Calculated properties

compound & symmetry & method & remark & result & expt. \\
\hline
PbRh$_6$SbAs$_3$ & P-6m2 & r2SCAN meta-GGA & - & atomic volume 16.4 Å³ per atom & - \\
Pd2GaSi & Fm-3m & DFT (PBEsol) & - & net magnetization 0.00 μ_B/atom & - \\
KAlF$_4$ (potassium aluminum tetrafluoride) & P-62m & r2SCAN meta-GGA & - & net magnetization 0.00 μ_B/atom & - \\
Li$_2$BeC$_2$N$_4$ & I-42d & HSE06 hybrid DFT & - & heat of formation -0.61 eV atom⁻¹ & - \\
ZrCl$_4$ (zirconium(IV) chloride) & Imma & r2SCAN+D4 & without LO-TO splitting & highest Γ-point phonon frequency 372 cm^-1 & - \\
spinel cadmium aluminum selenide & - & r2SCAN+rVV10 & - & theoretical density 5.05 g/cc; energy relative to competing phases 40 meV atom⁻¹; cohesive energy 3.72 eV atom⁻¹ & density = 5.13 g/cm³ (spinel, metastable high-pressure phase, X-ray density) \\
PdSCl$_2$ & P-1 & r2SCAN+rVV10 & - & theoretical density 3.91 g/cc; energy relative to competing phases 7 meV atom⁻¹; cohesive energy 3.07 eV atom⁻¹ & - \\
orthorhombic caesium calcium iodide & Pnma & r2SCAN+rVV10 & - & pressure derivative of the average refractive index (dn/dP) 34.75 10⁻³ per GPa; max. stress optical coefficient (SOC) 11.7 per TPa; maximum acousto-optic figure of merit M$_2$ for longitudinal waves 38.03 10⁻¹⁵ s³/kg; largest Brillouin scattering figure of merit n⁷p²/ρv 348.2 10⁻⁹ m² s/kg & - \\